Calculated properties

## potassium cerium thorium selenide (K4Ce3ThSe8) in R-3m
r²SCAN+rVV10 results
net magnetization: 0.24 μ_B/atom

## intermetallic ZrNi2Zn in Fm-3m
r2SCAN results
reflection dip wavelength λ_dip: 740 nm
reflectance at the dip minimum: 36 %

## BaInGaF6 in P3m1
r2SCAN results
electron DOS effective mass: 1.5 m₀
300 K effective density of conduction-band states NC: 4.6e+19 per cm³
energy offset of the second conduction band from the first: 1.28 eV
hole eff. mass: 2.2 m₀
m*_DOS,h: 3.9 m₀
VB effective density of states at 300 K: 1.9e+20 per cm³

## C5H6N3NaO7 in P21/m
HSE06 results
calculated Eg^dir: 3.30 eV
calculated band gap including spin-orbit coupling: 3.28 eV

## BaLa2Ni9 in R-3m
r2SCAN results
elastic shear modulus: 36.3 GPa
Young's modulus of elasticity: 98.2 GPa
transverse contraction ratio: 0.35
crystallographic density Dx: 8.49 g cm⁻³
inverse volume compressibility: 112 GPa
elastic anisotropy index Aᵁ: 0.48

## CuRaP2O7 in P-1
r²SCAN+U results
nearest-neighbour P–O distance: 1.49 angstrom
nearest-neighbour Cu–O distance: 1.94 angstrom
nearest-neighbour Ra–O distance: 2.83 angstrom

## Mg12In3Al in P4/mmm
r2SCAN results
absorption cross section per unit volume of a small sphere in water from 400 to 700 nm: 7.1 μm²/μm³
absorption cross section per unit volume of a small sphere in water from 700 to 1350 nm: 1.6 μm²/μm³

## Ba4YIr3O12 in C2/m
r2SCAN results
largest local spin moment inside an integration sphere: 0.42 μ_B

## intermetallic NbNi2Ru in P4/mmm
r2SCAN results
CIELAB lightness L*: 85
CIELAB a* (+ red, − green): 2
CIELAB b*: 3
C* (CIELAB color): 3

## YZnAl2 in Cmcm
r2SCAN results
Al-site Vzz: 1.01 ×10²¹ V/m²
asymmetry parameter η of the Al EFG tensor: 0.37
Al quadrupolar coupling magnitude: 3.57 MHz
highest Al NQR frequency: 1.04 MHz

## intermetallic Ni2PdZn4 in I4/mmm
r2SCAN results
avg. Bader charge (Ni): -0.29 e
avg. Bader charge (Pd): -0.58 e
avg. Bader charge (Zn): 0.29 e

## lead bismuth vanadium oxide (PbBiVO5) in C2/m
r2SCAN results
mean atomic volume: 15.2 Å³ per atom